{"formula": "Ca2Th2AsSe3", "sg": "I4/mmm", "case": "face: (0 0 1)", "xc": "r2SCAN+rVV10", "mean surface energy of the equilibrium shape [J/m²]": 0.82, "flatness of the equilibrium shape": 1.06, "elongation of the equilibrium shape": 1, "formation energy of a 5 nm particle [eV per atom]": -1.716, "share of the equilibrium shape on {001} [%]": 35}
{"formula": "Ba4TiO6", "sg": "I4/mmm", "xc": "r2SCAN", "mean surface energy of the equilibrium shape [J/m²]": 0.55, "share of the equilibrium shape on its main form of face [%]": 43, "flatness of the equilibrium shape": 1.4, "elongation of the equilibrium shape": 1, "sphericity of the equilibrium shape": 0.83, "formation energy of a 5 nm particle [eV per atom]": -2.996}
{"formula": "CsLi17Nb18O36", "sg": "P-3", "xc": "r2SCAN", "mean surface energy of the equilibrium shape [J/m²]": 0.60, "share of the equilibrium shape on its main form of face [%]": 77, "flatness of the equilibrium shape": 6.04, "elongation of the equilibrium shape": 1, "sphericity of the equilibrium shape": 0.55, "formation energy of a 5 nm particle [eV per atom]": -2.484}
{"formula": "Rb3SbTe4", "sg": "I-43m", "xc": "r2SCAN+rVV10", "remark": "with most of the surface rearranged", "mean surface energy of the equilibrium shape [J/m²]": 0.28, "flatness of the equilibrium shape": 1, "elongation of the equilibrium shape": 1, "sphericity of the equilibrium shape": 0.94, "formation energy of a 5 nm particle [eV per atom]": -0.722}
{"formula": "Cd6IrLa4Sn6", "sg": "Im-3m, #229", "case": "face: (1 0 0)", "xc": "PBEsol", "mean surface energy of the equilibrium shape [J/m²]": 0.93, "share of the equilibrium shape on its main form of face [%]": 40, "flatness of the equilibrium shape": 1, "elongation of the equilibrium shape": 1, "sphericity of the equilibrium shape": 0.95, "formation energy of a 5 nm particle [eV per atom]": -0.351}
{"formula": "MoO4Sn", "sg": "Pnma, #62", "xc": "r2SCAN", "mean surface energy of the equilibrium shape [J/m²]": 0.16, "share of the equilibrium shape on its main form of face [%]": 79, "flatness of the equilibrium shape": 1.15, "elongation of the equilibrium shape": 2.82, "formation energy of a 5 nm particle [eV per atom]": -1.854}
{"formula": "CaHg2O2", "sg": "C2/m, #12", "xc": "r2SCAN", "mean surface energy of the equilibrium shape [J/m²]": 0.49, "share of the equilibrium shape on its main form of face [%]": 30, "flatness of the equilibrium shape": 1.07, "elongation of the equilibrium shape": 3.14, "sphericity of the equilibrium shape": 0.75, "formation energy of a 5 nm particle [eV per atom]": -1.417}
{"formula": "O13Sr3Ta4", "sg": "P21, #4", "xc": "r2SCAN+rVV10", "mean surface energy of the equilibrium shape [J/m²]": 1.07, "share of the equilibrium shape on its main form of face [%]": 48, "flatness of the equilibrium shape": 2.05}
{"formula": "Nb6HgAl", "sg": "P4/nmm", "xc": "r2SCAN", "mean surface energy of the equilibrium shape [J/m²]": 0.82, "share of the equilibrium shape on its main form of face [%]": 73, "flatness of the equilibrium shape": 4.85, "elongation of the equilibrium shape": 1, "sphericity of the equilibrium shape": 0.61, "formation energy of a 5 nm particle [eV per atom]": 0.100}
{"formula": "O17Pb12", "sg": "P2/m, #10", "xc": "PBEsol", "mean surface energy of the equilibrium shape [J/m²]": 0.30, "share of the equilibrium shape on its main form of face [%]": 40, "flatness of the equilibrium shape": 1.21, "elongation of the equilibrium shape": 2.52, "sphericity of the equilibrium shape": 0.75, "formation energy of a 5 nm particle [eV per atom]": -0.963}
{"formula": "Mo2O4Zn", "sg": "C2/c, #15", "xc": "r2SCAN+U", "mean surface energy of the equilibrium shape [J/m²]": 1.08, "share of the equilibrium shape on its main form of face [%]": 41, "flatness of the equilibrium shape": 1.4, "elongation of the equilibrium shape": 1.06, "sphericity of the equilibrium shape": 0.85, "formation energy of a 5 nm particle [eV per atom]": -1.655}
{"formula": "Na2S12Zn11", "sg": "P-4m2, #115", "case": "face: (1 1 12)", "xc": "r2SCAN+rVV10", "mean surface energy of the equilibrium shape [J/m²]": 0.58, "share of the equilibrium shape on its main form of face [%]": 37, "flatness of the equilibrium shape": 1.74, "elongation of the equilibrium shape": 1, "sphericity of the equilibrium shape": 0.87, "formation energy of a 5 nm particle [eV per atom]": -0.905}